Calculated properties

MgAl2O4 (magnesium aluminium oxide) (I4_1/amd, no. 141), Cr atom occupying a Mg lattice site (Cr_Mg), substituted fraction x = 1/4
functional: PBEsol+DMFT
largest persistent d-electron local moment in the paramagnet: 3.857 μ_B
largest instantaneous d-electron local moment: 3.896 μ_B

TaNbMo2C2 (P3m1), Sc substituting for Ta, 1 in 4
functional: r2SCAN+D3(BJ)
substitutional energy: 0.00 eV

cubic strontium titanium trioxide (Pm-3m, no. 221), Ca atom occupying a Ti lattice site (Ca_Ti), substituted fraction x = 1/8
functional: r2SCAN+D3(BJ)-ATM
M_tot per cell: 2 μ_B
highest spin magnetic moment among all atomic sites: 0.137 μ_B

Sb2SSeTe (P1, no. 1), neutral S-site vacancy (V_S) (site 1 of 3), supercell size: 30 atoms
functional: BEEF-vdW
calculated maximum gap around the Fermi energy: 0.222 eV
calculated energy of the lowest unoccupied state relative to the highest occupied state: 0.072 eV

Fe5Ag4Ni (Pmmm, no. 47)
functional: DFT-HSE06
net magnetic moment μ: 1.65 Bohr magnetons per atom

ordered Hf0.5Ti1.5Pd (P4mm, no. 99)
functional: DFT-PBEsol
density of states within about 0.4 eV of the Fermi energy: 0.751 states/eV per atom

YNi2Zn4, (100) film, about 10 Å thick (on the ordered crystal's own axes)
functional: DFT-HSE06
density of states within about 0.2 eV of the Fermi energy: 0.358 states/eV per atom

Sn5S6 (C2/m), (010) surface, 16.9 Å film
functional: BEEF-vdW
EA: 4.76 eV

La2Ir3Ni (R-3m)
functional: DFT-PBEsol
density of states within about 0.4 eV of the Fermi energy: 0.693 states/eV per atom

LaYTa2O8 (C2)
functional: MACE-MPA-0+D3(BJ) (machine-learned potential)
average volume per atom: 13.1 Å^3/atom

PbSbO2I (P2_1/m, no. 11), (010) surface, slab thickness = 10.6 Å
functional: HSEsol
remark: doubtful: it includes the strain energy of another functional's geometry
surface energy: 0.30 J m-2

NbNi5 (F-43m, no. 216), Au atom occupying a Ni lattice site (Au_Ni) (16-fold site), dopant: Au, 20%
functional: EV93
density of states within about 0.4 eV of the Fermi energy: 0.770 states/eV per atom

chalcopyrite AgInS2 (I-42d), Sc substituting for Ag, 1 in 8
functional: r2SCAN+D3(BJ)
remark: doubtful: the moment doesn't fit the electron count, so bands are partly filled on this k-mesh
M_tot per cell: 0.840 μ_B
highest spin magnetic moment among all atomic sites: 0.267 μ_B

RhCo2Al4 (R-3m, no. 166), (11-20) surface, slab thickness = 10.2 Å
functional: DFT-PBEsol
surface energy: 2.06 J m-2

FeNi6 (I4/mmm, no. 139), (100) surface, slab thickness = 3.7 Å
functional: DFT-PBEsol
vacuum work function: 4.53 eV

orthorhombic CaNbO3
functional: PBEsol+DMFT
largest persistent d-electron local moment in the paramagnet: 0.273 μ_B
largest instantaneous d-electron local moment: 1.498 μ_B
quasiparticle mass enhancement: 1.312

Hf3C2O (C2/m, no. 12)
functional: DFT-r2SCAN
average volume per atom: 12.2 Å^3/atom

Ni3GaTe2 (P6_3/mmc, no. 194)
functional: DFT (LDA)
remark: doubtful: it includes the strain energy of another functional's geometry
ΔH_f: -0.27 eV per atom

TiRu3Al2 (Cmmm, no. 65), (010) surface, slab thickness = 12.7 Å
functional: OFR2
vacuum work function: 4.66 eV

Bi5SbSe3Te6 (Cm, no. 8), sheet, layer count 2
functional: SCAN+rVV10
remark: doubtful
EA: 4.89 eV

B1 indium monophosphide, Fe atom occupying an In lattice site (Fe_In), dopant: Fe, 6.25%
functional: DFT-r2SCAN
density of states within about 0.4 eV of the Fermi energy: 0.455 states/eV per atom

NbW2Mo8 (C2/m), (100) surface, 11.2 Å film
functional: DFT-HSE06
calculated E_g: 0.00 eV

ordered Mg0.75Hg0.25Se (Cm, no. 8)
functional: DFT-HSE06
electron band mass: 0.15 m0

FeN4 (P-1)
functional: DFT-HSE06
highest spin magnetic moment among all atomic sites: 0.002 μ_B